[DFT-r2SCAN] low-density non-crystalline InGaZnO₄ (mass density 5.24 g/cm³), O atom (bonded to 2 In and 1 Ga; 2.93 Å from the defect) at interstitial H (charge -1; as H on metal; nearest metals Zn at 1.7 Å, Zn at 1.8 Å, Zn at 3.5 Å, Ga at 3.6 Å and In at 3.7 Å) (remark: such values missed their lab check; a learned potential made the glass; usually not the lowest form at this charge; includes a lasting rearrangement of the glass): ¹⁷O NMR quadrupolar coupling parameter C_Q = 4.82 MHz, electric-field-gradient (EFG) asymmetry η = 0.50